Simulation summary

Compound, Space group, Case, Functional, Remark, Result
"free-standing Hf₀.₅Zr₀.₅O₂ slab (parent phase: monoclinic P21/c, orientation: (011), cation layers: 10)", -, "Hf and Zr in alternate planes, bare", r2SCAN+rVV10, not checked against measurements, "avg. bond length (cation layer no. 1 from the surface, top/bottom avg.) 2.070 Å; avg. bond length (cation layer no. 2 from the surface, top/bottom avg.) 2.128 Å; avg. bond length (cation layer no. 3 from the surface, top/bottom avg.) 2.131 Å; avg. bond length (cation layer no. 4 from the surface, top/bottom avg.) 2.136 Å; avg. bond length (cation layer no. 5 from the surface, top/bottom avg.) 2.134 Å"
"initially bare Cu(110), after adsorbing 11.2 O per nm²", -, "reaction O(g) → O(surface), 0.72 nm² cell", RPBE//r2SCAN+rVV10, "r2SCAN+rVV10 missed its lab check; a rebuilt layer, which a real surface needn't reach; r2SCAN+rVV10's magnetism here may be an artefact", mean energy of reaction for building up this coverage from zero -4.09 eV
amorphous HfO2 with 6.7 OH per nm², -, "(cyclopentadienyl)tris(dimethylamido)hafnium adsorbed on a full inhibitor layer of hexanethiol (bound by HexSH + OH* → C6H13S* + H2O; 4.2 per nm²), 1.19 nm² cell, gas at 10 Pa", transition-state theory on HSE06-D3(BJ)//r2SCAN+rVV10, not checked against measurements; one patch of a glass that a learned potential made; with estimated vibrations, "log10 of the equilibrium fractional coverage of the molecular (non-dissociated) precursor state at 250 °C, ignoring its reactions -9.3"
interstitial H in amorphous In-Ga-Zn oxide (In:Ga:Zn = 2:1:2), -, "161-atom sample no. 7, Fermi level at the conduction band minimum, against ½H2", DFT (r2SCAN), "a learned potential made the glass; the activation energy is too high, to judge by measurements", "sum of the lowest formation energy and the long-range migration barrier, charge +1 -0.16 eV"
gaseous TaBr4, -, name: tantalum tetrabromide, CCSD(T)//ωB97X-D3(BJ), not checked against measurements, vertical ionization potential 7.09 eV; adiabatic ionisation potential (AIP) 6.88 eV; vertical electron affinity 1.80 eV; adiabatic electron affinity EA_ad 2.11 eV; vertical detachment energy of the anion 2.37 eV
a single Cu adatom on W(110) with Cu in a quarter of its top layer, -, -, transition-state theory on RPBE with r2SCAN+rVV10's prefactor, "not checked against measurements; the added element's arrangement is assumed; the prefactor is assumed, and may be tenfold off", exchange rate per path with a surface atom at 25 °C 22 s⁻¹; exchange rate per path with a surface atom at 100 °C 3700 s⁻¹; exchange rate per path with a surface atom at 250 °C 1.3e+06 s⁻¹; exchange rate per path with a surface atom at 400 °C 3.2e+07 s⁻¹
"single Ru atom on defective monolayer h-BN (divacancy, free-standing)", -, -, r2SCAN+rVV10, not checked against measurements; the saddle is unconfirmed; assumes that the spin changes freely; leaving the opening costs more, through-sheet diffusion barrier from where the atom lands 0.98 eV
amorphous phase of SiO₂, -, "reaction Si-O + HCl → Si-Cl + H-O of one molecule with one Si-O bond, at one 1.62 Å bond picked for a low transition state, with the attacked Si bonded to 4 O, and the leaving O to 2 Si at an angle of 128° to the bond", PBE0-D3(BJ) on r2SCAN+rVV10 geometries, not checked against measurements; a learned potential made the glass, E(pre-reaction complex) − E(empty glass) − E(free molecule) -0.30 eV
a-InGaZnO (In:Ga:Zn = 2:2:1), -, "O atom (bonded to 1 In, 1 Ga and 1 Zn; 2.50 Å from the defect) at interstitial H (charge +1; as a hydroxyl; nearest metals Ga at 2.4 Å, Zn at 2.5 Å, Ga at 2.5 Å, Ga at 2.8 Å and In at 2.9 Å)", HSE06 on r2SCAN geometries, such values missed their lab check; a learned potential made the glass; includes a lasting rearrangement of the glass, ¹⁷O NMR quadrupolar coupling parameter C_Q 4.72 MHz
gas-phase dissociative ionization e⁻ + GeHMe2Cl → GeHMe2⁺ + Cl + 2 e⁻, -, -, B2GP-PLYP-D3(BJ)//ωB97X-D3(BJ), not checked against measurements, thermodynamic threshold energy at 0 K 11.06 eV
bare Mo(110), -, "reaction Ru(EtCp)2 → C14H17Ru* + H* (by C-H scission; Ru(EtCp)2 = bis(ethylcyclopentadienyl)ruthenium) at a full inhibitor layer of ethanol (bound by EtOH → C2H5O* + ½ H2; 5.9 per nm²), 1.54 nm² cell, gas at 10 Pa", transition-state theory on r2SCAN+rVV10, not checked against measurements; an unconfirmed saddle; with estimated vibrations, "Arrhenius activation energy Ea with the adsorbed state as initial state, T = 250 °C 1.02 eV; log10 of the frequency factor for reaction of the adsorbed molecule in s⁻¹ at 250 °C 12.9; log10 k_fwd (k_fwd in s⁻¹, adsorbed reactant) at 250 °C 3.1; decadic logarithm of the reverse reaction rate constant, k in s⁻¹, at 250 °C 3.5; log10 of the reactive sticking coefficient at 250 °C -9.6"
reaction Ru(C6H6)(chd)(g) + 3 CH3OH(g) → Ru(s) + 2 cyclo[CH2CH2CH2CH2CHCH](g) + 3 HCHO(g), -, "chd: 1,3-cyclohexadiene", r2SCAN+rVV10//rev-vdW-DF2, "this method missed its lab check, putting depositions too far uphill", "reaction energy (electronic) 0.40 eV; reaction free energy ΔG(T = 200 °C, pi = 1 bar for each gas) -0.44 eV; reaction free energy ΔG(T = 300 °C, pi = 1 bar for each gas) -0.57 eV; reaction free energy ΔG(T = 400 °C, pi = 1 bar for each gas) -0.70 eV"
monoclinic zirconium dioxide, -, "C in an interstitial position, charge -1, spin 1/2, about C1 symmetry, nucleus: C with 1 O at 1.40 Å and 3 Zr at 2.19 to 2.47 Å, part of the defect and with the most spin", hybrid DFT (HSE06), this charge is never the stable one, principal ¹³C hyperfine coupling constant of smallest magnitude -15.3 MHz; middle principal component of the carbon-13 HFC tensor (ordered by magnitude) -22.3 MHz; largest-magnitude principal value of the ¹³C hyperfine tensor 141 MHz; core spin-polarisation contribution to the ¹³C Fermi contact term -60.5 MHz
wurtzite zinc oxide, -, "Zr-for-Zn substitution, charge +2, no free-carrier scattering, 1e20 defects/cm³, averaged over directions", HSE06 (partly with r2SCAN force constants) + T-matrix and Boltzmann transport, the same calculation in r2SCAN missed its lab check on dopants that give free carriers; the defect's scattering is probably a little low; the change in the bonds probably reaches beyond the atoms calculated, LTC at 300 K with the defect modelled solely by changes in interatomic force constants 34.9 W/(m·K)
gaseous SiMe(OMe)2⁻, -, "singlet, anion of: dimethoxo(methyl)silicon", ωB97X-D3(BJ), -, r(Si-C) (center to ligand) 1.942 Å; r(Si-O) (center to ligand) 1.746 Å; smallest angle between Si–C and Si–O bonds at the same Si atom 94 °; θ_max(C–Si–O) 101 °; angle subtended at Si by two O atoms 100 °
SbH₂ + H channel of gas-phase SbH₃ dissociation, -, -, CCSD(T)//ωB97X-D3(BJ), not checked against measurements, BDE at 0 K 2.77 eV
MoOCl₄ adsorbed on a bare NiAl(110) slab, -, "coverage 1.08 per nm², intact", vdW-DF2, "at best metastable, as a reacted form is lower in r2SCAN+rVV10", minimum O-Al distance between adsorbate O and surface Al 1.82 Å
decomposition of adsorbed cyclo[CCH₂CCHCHCHCHCH] to adsorbed cyclo[CCCH₂CCHCHCHCH] and adsorbed H on Si-terminated PtSi(011) (cell axes b < a < c), -, -, r2SCAN+rVV10//rev-vdW-DF2, not checked against measurements, reaction energy for separately adsorbed reactants and products 0.32 eV
asymmetric 54.0° grain boundary (-2 -11 8)/(-4 -1 2) (Σ63) in L12 Al3Sc, -, -, RPBE, not checked against measurements, grain boundary energy per unit area 0.97 J m-2
bond-breaking step that turns adsorbed AlHCl₂ into adsorbed AlCl₂ plus hydrogen adatom on Al/Co-terminated CoAl(110), -, -, RPBE//rev-vdW-DF2, this method puts whole depositions too far uphill, reaction energy for separately adsorbed reactants and products -0.10 eV
interstitial C at the asymmetric 61.9° grain boundary (1 -5 5)/(-7 -1 1) (Σ17) in fluorite CoSi2, -, "site ranked 76 of 107 from the most stable by a learned potential, 0.99 solute atoms per nm²", LAK + Landauer transport, the same calculation in r2SCAN missed its lab check on pure metals' clean boundaries; may depend on the cell's size; may not be converged, added area-specific resistance vs. the undoped boundary 0.11 fΩ m²; Sharvin-corrected specific resistance 3.20 fΩ m²; mean electron reflection probability for incidence from the (1 5̄ 5) grain 71.8 %; mean electron reflection probability for incidence from the (7̄ 1̄ 1) grain 71.4 %; Landauer conductance divided by cross-sectional area 0.2241 ×10¹⁵ S/m²
boron nitride (BN), F4̄3m, "H in an interstitial position, neutral, 1 unpaired electron, 1e20 defects/cm³", HSE06 (partly with r2SCAN force constants) + T-matrix and Boltzmann transport, "the same calculation in r2SCAN missed its lab check; leaves out scattering by the defect's spin or reorientation; from a small supercell, whose images affect the defect strongly", average inverse phonon lifetime due to defects at 3 THz 0.045 ns⁻¹; average inverse phonon lifetime due to defects at 4 THz 0.16 ns⁻¹; average inverse phonon lifetime due to defects at 6 THz 1.0 ns⁻¹; average inverse phonon lifetime due to defects at 8 THz 4.7 ns⁻¹; average inverse phonon lifetime due to defects at 12 THz 92 ns⁻¹; average inverse phonon lifetime due to defects at 16 THz 83 ns⁻¹
non-crystalline Al₂O₃ with 7.2 surface OH groups per square nanometer, -, "reaction O-H* + RuO4 → O-RuO3(OH)*, 1.11 nm² cell", rev-vdW-DF2//r2SCAN+rVV10, r2SCAN+rVV10 missed its lab check on barriers; includes a surface proton's move; one patch of a glass that a learned potential made; other bonds change too; the slab has a lower form, Ea from the adsorbed state 1.24 eV
3C-silicon carbide, F4̄3m, "Ru-for-Si substitution, in its lowest form at each charge", hybrid DFT (HSE06), not checked against measurements, "ΔE^f (q = +1, EF = Ev, hydrostatic, ΔV/V0 = -1.5%) 96 meV; ΔE^f (q = +1, EF = Ev, hydrostatic, ΔV/V0 = +1.5%) -91 meV; E_f(ε) − E_f(0) for charge state q = +1 with EF at the VBM, biaxial strain ε = -2% in the (001) plane, most favorable orientation 200 meV; E_f(ε) − E_f(0) for charge state q = +1 with EF at the VBM, biaxial strain ε = +2% in the (001) plane, most favorable orientation -42 meV; change in defect formation energy at -1% strain under uniaxial stress along [110] for charge state +1, most favorable orientation, Fermi level at the VBM 100 meV; change in defect formation energy at +1% strain under uniaxial stress along [110] for charge state +1, most favorable orientation, Fermi level at the VBM -11 meV"